| Compound | System | Method | Remark | Most stable defect charge state with the Fermi energy at the valence-band maximum of GaN [e] | Equilibrium charge state with E_F at the conduction band edge of GaN [e] |
|---|---|---|---|---|---|
| S on the N site of a two-Si-coordinated N dangling bond near the interface of Si₃N₄ on the polar surfaces of GaN | 2.7 Å into the amorphous Si3N4 from interface 1, the Ga face, (0001), of GaN against Si3N4 | TASK | one site in one model; shallow levels aren't counted | 2 | 0.00 |